Task: estimate the transition-state theory on ωB97M-V//r2SCAN+rVV10 result for the reaction [C6H4N3]* + MoO2Cl2 → Cl* + [C6H4N3]MoO2Cl at a full inhibitor layer of benzotriazole (bound by benzotriazole + OH* → C6H4N3* + H2O; 2.1 per nm²) on amorphous SiO2 with 4.1 OH per nm² (1.45 nm² cell, gas at 10 Pa) (remark: not checked against measurements; an unconfirmed saddle; one patch of a glass that a learned potential made; the slab has a lower form; with estimated vibrations).
Answer: common logarithm of the net per-site reaction rate in s⁻¹ at 250 °C, competition from other reactions ignored -2.2, common logarithm of the net per-site reaction rate in s⁻¹ at 400 °C, competition from other reactions ignored -1.8 and common logarithm of the net per-site reaction rate in s⁻¹ at 550 °C, competition from other reactions ignored -1.5